Computed values

When Pt₂Cu₃ (001) in P4₂/m, No. 84 (7.6 Å slab) is calculated with optPBE-vdW, the E_vac − EF is 5.4 eV.

When NbV₂Ga₂ (001) in C2/m, No. 12 (14.5 Å slab) is calculated with HSE03 (remark: doubtful: the cells may be in different spin or electronic states, so their differences needn't come from the stated change), the E_vac − EF is 3.3 eV.

When a sheet of Nb₄GeSe₈ in C2/m, No. 12 (layer number N = 1) is calculated with vdW-DF2, the E_vac − EF is 5.7 eV.

We ran r²SCAN on Ir₂PdGa₃ (101) in P4/mmm, No. 123 (5.6 Å slab) and found that its E_vac − EF is 4.3 eV.

When the (11-20) surface of VNiGa in P63/mmc (6.2 Å film) is calculated with HSE, the E_vac − EF is 5.1 eV.

We ran r²SCAN on a Cl atom occupying a Se lattice site (Cl_Se) (next to 1 Nb and 2 Ti) in a sheet of Nb₂TiSe₆ (1 of 18 replaced) and found that its E_vac − EF is 5.3 eV.

When Sc₅RuAl₄ (110) in P4/mmm, No. 123 (4.7 Å slab) is calculated with optPBE-vdW, the E_vac − EF is 3.7 eV.

When MgPd₄Sn₂ (0001) in R3̄m, No. 166 (21.7 Å slab) is calculated with DFT-LDA, the E_vac − EF is 4.7 eV.